First-principles data

## perfect crystal of fcc Cu, pulled normal to (210) at 0 K with the lateral lattice held and no shear, in its smallest cell, which allows no slip
PBEsol results
remark: not checked against measurements
ideal strength in tension, taken as the highest normal stress: 23.6 GPa

## monoclinic HfO2 (space group P21/c), Te on O's site, on the O site with 3 Hf neighbours at a mean 2.08 Å, net spin 1 μB at charge +1 and 0 μB at charge 0
HISS results
remark: it has rearranged away from the named sites; one charge is never the lowest (negative U); such barriers missed their lab check, and real ones can be far lower
classical electron trapping barrier from configuration-coordinate potential energy curves, defect charge +1 before capture: 0.91 eV
nonradiative electron capture barrier in the Marcus approximation, charge state +1 before capture: 1.15 eV

## CH3CH2CH2CH3 adsorbed on Ru(0001)
rev-vdW-DF2 results
remark: this method missed its lab check
adsorption energy (negative values indicate binding): -0.53 eV
formation energy w.r.t. CH4(g) + H2(g): 1.43 eV

## decomposition of adsorbed Mo(NH3)Cl2 to adsorbed MoCl2 and NH3 over the Mo/N-terminated (001) surface of β-Mo2N
rev-vdW-DF2 results
breaking Mo-N bond distance at the TS: 2.69 angstrom
ν_imag of the transition state (magnitude, slab frozen): 102 cm-1
Bader charge on the adsorbate in the transition state (net): -0.53 e
ZPE correction to the forward barrier: -0.07 eV